formula  space group  system  method  result
SrInAlF₆  P312, No. 149  -  PET-MAD-S 1.6 (machine-learned potential)  c11 58.26 GPa; c12 74.81 GPa; c13 20.69 GPa; c33 23.82 GPa; c44 7.82 GPa
LuCoGaO4  Cm  -  optPBE-vdW  net magnetization 0.00 μB/atom
CuGe₂SSe₂  P3m1, No. 156  -  HSE06  DOS near EF (about ±0.4 eV) 0.290 states/eV per atom
La₃Si₂C₂  I4/mmm, No. 139  -  r2SCAN  mean atomic volume 21.7 A^3/atom
ZrFeZn₅  P4/mmm, No. 123  -  LDA  net magnetization 0.29 μB/atom
Pb₃HfMn₂O₉  P3̄m1, No. 164  -  LDA+U  net magnetization 0.00 μB/atom
Rh₂MnIn  P4/mmm, No. 123  ++− spin pattern  optPBE-vdW  net magnetization 0.39 μB/atom
BaCuZn₃  Pm3̄m, No. 221  lattice fixed to that of BaPtZn₃  PBEsol  bulk elastic modulus 36 GPa
MgSn₂CdTe₄  P2/m, No. 10  -  PBEsol  unit-cell edge length a 7.429 Å; unit-cell parameter b 4.380 Å; lattice constant c 7.550 Å; density 6.350 g/cc; average nearest-neighbor distance ⟨dNN⟩ 3.023 Å; angle between the a and c axes of the conventional cell 109.7 degrees
Ta4Ru2NiAl9  P4mm  -4.5% biaxial strain in the (001) plane  r2SCAN  DOS near EF (about ±0.4 eV) 0.560 states/eV per atom; strain-induced change in total energy 40.81 meV atom⁻¹; half-trace of the in-plane stress tensor (compression negative) -10.66 GPa
Pb₄GeSi₇  P3m1, No. 156  -  PET-OMat-S (machine-learned potential)  modulus of rigidity (Hill average) 9.53 GPa; VRH-averaged elastic modulus E 26.70 GPa; c11 69.97 GPa; c12 28.33 GPa; c13 34.45 GPa; c33 67.23 GPa
CrFeCo₄Al₂  R3̄m, No. 166  -  r2SCAN  mean atomic volume 11.3 A^3/atom